DFT results

reaction ZnCl(NSi2H6)(g) + e⁻ → Zn(NSi2H6)⁺(g) + Cl⁻(g) + e⁻ / CCSD(T)//ωB97X-D3(BJ) (remark: not checked against measurements) / thermodynamic threshold energy at 0 K 9.19 eV
gas-phase dissociative ionization e⁻ + InMe3 → InMe2⁺ + CH3 + 2 e⁻ / ωB97M-V//ωB97X-D3(BJ) (remark: not checked against measurements) / thermodynamic threshold energy at 0 K 8.55 eV
gas-phase DEA reaction PO2(OH) + e⁻ → PO(OH) + O⁻ / CCSD(T)//ωB97X-D3(BJ) (remark: not checked against measurements) / thermodynamic threshold energy at 0 K 3.52 eV
the gas-phase dissociative electron attachment e⁻ + PbS2 → PbS⁻ + S / CCSD(T)//ωB97X-D3(BJ) (remark: not checked against measurements) / thermodynamic threshold energy at 0 K 0.63 eV
gas-phase dissociative ionization e⁻ + SiMe2(NH2) → SiMe(NH2) + CH3⁺ + 2 e⁻ / B2GP-PLYP-D3(BJ)//ωB97X-D3(BJ) (remark: not checked against measurements) / thermodynamic threshold energy at 0 K 11.84 eV
gas-phase dissociative electron attachment e⁻ + Sn(hmds)2 → Sn(hmds)⁻ + hmds, hmds: bis(trimethylsilyl)amido / ωB97M-V//ωB97X-D3(BJ) (remark: not checked against measurements) / thermodynamic threshold energy at 0 K 2.32 eV
gas-phase dissociative ionization e⁻ + IrCp(thf) → IrCp + THF⁺ + 2 e⁻, thf: tetrahydrofuran / PBE0-D3(BJ)//ωB97X-D3(BJ) (remark: not checked against measurements; a ground state's spin is unsure) / thermodynamic threshold energy at 0 K 10.23 eV
gas-phase dissociative ionization e⁻ + Ni(CO)(CNMe) → Ni(CO) + CNMe⁺ + 2 e⁻, CNMe: methyl isocyanide / PBE0-D3(BJ)//ωB97X-D3(BJ) (remark: not checked against measurements) / thermodynamic threshold energy at 0 K 13.30 eV
gas-phase dissociative electron attachment e⁻ + MeCH=NH → HCNH⁻ + CH3, parent molecule: ethanimine / CCSD(T)//ωB97X-D3(BJ) (remark: not checked against measurements) / thermodynamic threshold energy at 0 K 3.40 eV
gas-phase dissociative electron attachment e⁻ + BH2(NHtBu) → BH2⁻ + NHtBu / B2GP-PLYP-D3(BJ)//ωB97X-D3(BJ) (remark: not checked against measurements; a ground state's spin is unsure) / thermodynamic threshold energy at 0 K 5.64 eV
gas-phase dissociative ionization e⁻ + MoO2Cl2(NMe3) → MoO2Cl2⁺ + NMe3 + 2 e⁻ / B2GP-PLYP-D3(BJ)//ωB97X-D3(BJ) (remark: not checked against measurements) / thermodynamic threshold energy at 0 K 12.96 eV
gas-phase dissociative ionization e⁻ + SiMe2Br2 → SiMeBr2 + CH3⁺ + 2 e⁻ / PBE0-D3(BJ)//ωB97X-D3(BJ) (remark: not checked against measurements) / thermodynamic threshold energy at 0 K 13.74 eV
reaction TaCl4(OH)(g) + e⁻ → TaCl3(OH)⁺(g) + Cl⁻(g) + e⁻ / ωB97M-V//ωB97X-D3(BJ) (remark: not checked against measurements) / thermodynamic threshold energy at 0 K 6.94 eV
reaction SnH(CH=CH2)(g) + e⁻ → SnH(g) + C2H3⁻(g) / CCSD(T)//ωB97X-D3(BJ) (remark: not checked against measurements) / thermodynamic threshold energy at 0 K 2.07 eV
gas-phase dissociative ionization e⁻ + TaCl4(OPh) → TaCl3(OPh)⁺ + Cl + 2 e⁻ / PBE0-D3(BJ)//ωB97X-D3(BJ) (remark: not checked against measurements) / thermodynamic threshold energy at 0 K 10.28 eV
the gas-phase dissociative ionization e⁻ + Ni(NH2) → Ni⁺ + NH2 + 2 e⁻ / CCSD(T)//ωB97X-D3(BJ) (remark: not checked against measurements; spin-contaminated) / thermodynamic threshold energy at 0 K 10.47 eV
dissociative (e,2e) ionization of gas-phase Re(OH) to OH⁺ and neutral Re / B2GP-PLYP-D3(BJ)//ωB97X-D3(BJ) (remark: not checked against measurements; includes a large, rough spin-orbit shift) / thermodynamic threshold energy at 0 K 16.49 eV
the gas-phase dissociative ionization e⁻ + Ta(vinyl)F4 → Ta(vinyl)F3⁺ + F + 2 e⁻ / B2GP-PLYP-D3(BJ)//ωB97X-D3(BJ) (remark: not checked against measurements) / thermodynamic threshold energy at 0 K 12.95 eV
gas-phase dissociative ionization e⁻ + Mo(cod)(CO) → Mo(CO)⁺ + cod + 2 e⁻, cod: 1,5-cyclooctadiene / r2SCAN-D4//ωB97X-D3(BJ) (remark: not checked against measurements) / thermodynamic threshold energy at 0 K 9.46 eV
gas-phase dissociative electron attachment e⁻ + Ge(O)Me → GeO⁻ + CH3 / PBE0-D3(BJ)//ωB97X-D3(BJ) (remark: not checked against measurements) / thermodynamic threshold energy at 0 K 0.35 eV
the gas-phase dissociative electron attachment e⁻ + Ni(MeCp)H → Ni(MeCp) + H⁻ / PBE0-D3(BJ)//ωB97X-D3(BJ) (remark: not checked against measurements) / thermodynamic threshold energy at 0 K 2.29 eV
gas-phase dissociative ionization e⁻ + Al(MeCp)Me → AlMe + MeCp⁺ + 2 e⁻ / r2SCAN-D4//ωB97X-D3(BJ) (remark: not checked against measurements; a ground state's spin is unsure) / thermodynamic threshold energy at 0 K 9.98 eV
gas-phase dissociative electron attachment e⁻ + SiH2(OEt) → SiH(OEt) + H⁻ / r2SCAN-D4//ωB97X-D3(BJ) (remark: not checked against measurements) / thermodynamic threshold energy at 0 K 1.87 eV
the gas-phase dissociative ionization e⁻ + ZrClBr2 → ZrClBr + Br⁺ + 2 e⁻ / PBE0-D3(BJ)//ωB97X-D3(BJ) (remark: not checked against measurements) / thermodynamic threshold energy at 0 K 16.30 eV